DFT results

compound; symmetry; system; theory; remark; result; experimental value
Mg3V2O8; Cmce; Ir substituting for V, 1 in 4; HSE06; -; "calculated widest gap near the Fermi level 2.756 eV; calculated gap between filled and empty levels 2.756 eV"; undoped Mg3V2O8 (Cmce): optical gap = 3.85 eV (fundamental absorption boundary, optical absorption)
Ag2AuSn; I-4m2; (100)-oriented surface, film thickness 8.6 Å; HSE06; -; calculated band gap 0.00 eV; -
Al4As4CdS; R3m; germanium-on-aluminum substitution (site 3 of 4), 1/16 substitution; PBEsol; -; substitution energy 1.54 eV; -
NiS2Te; R-3m; (11-20)-oriented surface, film thickness 5.1 Å; HSE06; -; calculated band gap 0.00 eV; -
As2Sc3Te; P63/mmc; bromine-on-tellurium substitution, 1/8 substitution; MS-PBEl; doubtful: it includes the strain energy of another functional's geometry; substitution energy 0.59 eV; -
TaMoSi; P-62m; Re substituting for Mo, 1 in 9; r2SCAN+rVV10; -; substitution energy -0.30 eV; -
MgO4Ru; P21/c; (001)-oriented surface, film thickness 10.0 Å; PBEsol; -; calculated band gap 0.00 eV; -
D022 TaAl3; I4/mmm; -; optB86b-vdW; -; density of states within about 0.4 eV of the Fermi level 0.182 states/eV per atom; -